Computed values

Q: What does v2-sregTM give for MnFe6Pt2Ni [P4mm]?
A: The N(E) within ~0.4 eV of E_F is 0.845 states/eV per atom, the spin polarization around the Fermi energy is -25.77 % and the maximum local spin moment is 2.931 μ_B.

Task: estimate the optB88-vdW result for a neutral In vacancy (site 2 of 7) in In7P5Sb2 [R3m] (42-atom cell) (remark: doubtful: the moment doesn't fit the electron count, so bands are partly filled on this k-mesh).
Answer: net magnetic moment of the simulation cell (spin only) 1.836 μ_B and maximum local spin moment 0.209 μ_B

Q: What does HSE06 give for the Fe_{Cu} defect (4-fold site) in La2PdCu3Al4 [C222] (1 in 9) (remark: doubtful: the run may have ended in a false, metastable or unconverged electronic or spin state)?
A: The spin polarization around the Fermi energy is -0.37 % and the net magnetic moment of the simulation cell (spin only) is 0.182 μ_B.

Task: estimate the r²SCAN result for FrCuAs(110) surface [C2/m] (11.9 Å film).
Answer: electron affinity χ 3.71 eV